[r²SCAN] Ni7PtSi8 [P-1], (010) surface, no spin: surface energy = 1.86 J m⁻²